First-principles data

Calculations on an O atom (bonded to 3 In and 1 Ga; to 3 In without the defect; 3.69 Å from the defect) at interstitial H (charge -1; as a hydroxyl; nearest metals In at 2.6 Å, Zn at 2.6 Å, Ga at 3.0 Å, Ga at 3.0 Å and Ga at 3.1 Å) in low-density non-crystalline InGaZnO4 (mass density 5.24 g/cm³) with LAK on r2SCAN geometries (remark: such values missed their lab check; a learned potential made the glass; metals trap two of the electrons, and in HSE06 such forms are almost never as stable as charge +1) yield a ¹⁷O quadrupole coupling C_Q (eQV_zz/h) of 2.01 MHz.
With r2SCAN-D4//ωB97X-D3(BJ), we obtain for gaseous Ge(NHMe)4 (name: tetrakis(methylamino)germane) (remark: not checked against measurements) a first vertical ionization energy of 7.37 eV and an IP_ad of 7.34 eV.
With CCSD(T)//PBE0-D3(BJ), we obtain for the gas-phase reaction InBr3(CO) → InBr3 + CO a bond-breaking enthalpy at 298 K of 26.8 kJ/mol.
With a collision-limit estimate on PBE0-D3(BJ), we obtain for the gas-phase reaction Sn(NEt2)2 → Sn(NEt2) + NEt2 (remark: not checked against measurements) a log₁₀ of the upper-bound high-pressure-limit rate coefficient in s⁻¹ at 200 °C of -5.1, a log₁₀ of the upper-bound high-pressure-limit rate coefficient in s⁻¹ at 300 °C of -0.7 and a log₁₀ of the upper-bound high-pressure-limit rate coefficient in s⁻¹ at 400 °C of 2.4.
With ωB97M-V//ωB97X-D3(BJ), we obtain for the electron-impact fragmentation of TaCl2I gas into the cation TaCl2⁺ and the atomic anion I⁻ (remark: not checked against measurements; a ground state's spin is unsure) a thermochemical onset at 0 K of 8.07 eV.
With r2SCAN+rVV10, we obtain for an unsupported (-201) thin film of β-phase (C2/m) Ga2O3 with a thickness of 6 cation layers (bare slab, lateral cell dimensions optimized, areas based on the original cut, indices in the 12.2 × 3.0 × 5.8 Å basis) (remark: not checked against measurements) a γ_surf (mean of both faces) of 1.28 J/m^2, an energy relative to the bulk β (C2/m) phase of 297.6 meV per cation and a magnitude of the vacuum-level offset between the two faces of 0.00 eV.
Calculations on the surface reaction HCl* + O* → OH* + Cl* on the Co/Si-terminated CoSi2(110) surface with harmonic transition-state theory on rev-vdW-DF2 (remark: this method missed its lab check on barriers) yield a log10 of the reverse rate constant in s⁻¹ at 300 °C, per site at unit coverages of 10.0.
With rev-vdW-DF2, we obtain for the reaction CH3N(CH3)CH2C(CH3)O* + O* → CH3N(CH3)CH2C(CH2)O* + OH* on Cu(111) (remark: not checked against measurements) an energy of reaction with all species adsorbed separately of -0.37 eV.
Calculations on PCl3(ads) on a-Al2O3, OH site density 7.2 /nm² (coverage 0.90 per nm², reacted: split into PCl2 (on O) and HCl (with H from the surface, unbound), 1 P-Cl bond opened) with HSE06-D3//r2SCAN+rVV10 (remark: not checked against measurements; one small patch, and a learned potential made the glass; the surface is metastable, as it has a lower form; other products may be lower) yield a reactive chemisorption energy, gas-phase reference (negative = exothermic) of -1.65 eV.
With r2SCAN with HSE06 band edges, we obtain for a C(i) center in ordered Ge0.25Si0.75 (P-4m2) (alloy with an ordered atomic arrangement) (remark: a lower state may be missing; a charge may not be stable; this method missed its lab check) a charge-state transition level (-/0) referenced to the VBM of 0.88 eV and a charge-state transition level (-/0) under the CBM of 0.05 eV.
With HSE06-D3(BJ)//r2SCAN+rVV10, we obtain for the reaction Hf* + 4 Cl* + 2 CH3OH(g) → Hf vacancy + HfCl2(OCH3)2(g) + 2 HCl(g) at a top Hf atom (originally bonded to 4 O and 3 Cl) on surface-chlorinated monoclinic HfO2(-111) (Cl coverage: 9.2 atoms/nm²) (1.31 nm² supercell) (remark: r2SCAN+rVV10 missed its lab check on which materials etch; includes the strain of a crowded layer; may include a rearrangement of the surface) a net reaction energy per atom removed of 2.18 eV.
With PBE0-D3(BJ)//ωB97X-D3(BJ), we obtain for the gas-phase dissociative electron attachment e⁻ + TiMeF3 → TiF3⁻ + CH3 (remark: not checked against measurements) a thermochemical onset at 0 K of 1.51 eV.
With transition-state theory on rev-vdW-DF2//r2SCAN+rVV10, we obtain for the reaction O-[C8H11O2Si]* + MoCl5 → O-MoCl4* + [C8H11O2Si]Cl at a full inhibitor layer of trimethoxy(phenyl)silane (bound by SiPh(OMe)3 + H* → SiC8H11O2* + CH4O; 2.1 per nm²), less one molecule per cell, on non-crystalline SiO2 with 4.1 surface OH groups per square nanometer (lateral cell area 1.45 nm², under 10 Pa of gas) (remark: not checked against measurements; one patch of a glass that a learned potential made; the reference layer relaxed to a lower form; the slab has a lower form; with estimated vibrations) a log10[k(400 °C)/s⁻¹] for the adsorbed precursor state reacting of -4.9.
With rev-vdW-DF2, we obtain for CHOH on Si-terminated MnP-type RhSi(011), axes b < a < c a smallest bond length between C of the adsorbate and Si of the surface of 1.86 Å, a smallest bond length between C of the adsorbate and Rh of the surface of 2.33 Å, a C–H bond length in the adsorbate of 1.10 Å, a C–O bond length in the adsorbate of 1.35 Å and an O–H bond length in the adsorbate of 0.99 Å.
With HSE, we obtain for As on Si's site next to Pt on Si's site in diamond cubic Si (Fd-3m) (charge 0, spin 1/2, about Cs symmetry, nucleus: Pt with 3 Si at 2.31 to 2.33 Å and 1 As at 2.43 Å, part of the defect and with the most spin) (remark: transition-metal guests' couplings missed their lab check; much of the isotropic part may be the PAW potential's error; the orbital term is left out, and may be large) a ¹⁹⁵Pt principal hyperfine coupling constant (smallest in magnitude) of 259 MHz, a platinum-195 hyperfine interaction principal value of second-largest magnitude of -511 MHz, a principal component of A(¹⁹⁵Pt) with the largest absolute value of -705 MHz and a core-polarization part of the isotropic ¹⁹⁵Pt hyperfine coupling of -125 MHz.
With r²SCAN, we obtain for interfacial N in the Ir(111)/Ti-TiN(111) coincidence interface (Ti-terminated TiN) (one solute atom per 1.02 nm², with TiN strained 0.8% and 0.8% to fit a 16:13 surface-cell match at 13.9° rotation) (remark: this method missed its lab check; an idealized interface, with no sites tried inside the TiN; the conductor would break within itself first) a solute-induced change in the work of separation per solute atom in the Rice-Wang model, solute on the TiN side after fracture (negative = embrittling) of -2.90 eV and a ΔW_sep/A, solute on the TiN fracture surface of -0.45 J/m^2.